PET-OMat-S (machine-learned potential) predicts that a sheet of Hf3SnS4Se4 has an energy of mixing from HfSSe and SnSSe as such sheets of 28.52 meV/atom.

PBEsol gives a (001) film of Ag2In5 (about 7 Å thick ({210} on the underlying cubic axes), with Sn for the outermost In) (remark: doubtful) a density of states within about 0.2 eV of the Fermi level of 0.454 states/eV per atom.

HSEsol predicts that an ultrathin sheet of ordered BiBr0.5I2.5 [Cm, no. 8] (2-layer slab) (remark: doubtful) has an ionization energy of 7.2 eV.

When bulk PdTe2 (C6, P-3m1) is measured, the band gap is 0 eV (a metal, no gap). RPBE gives a CdI2-type PdTe2(10-10) slab (14.2 Å thick) a calculated band gap of 0.0 eV.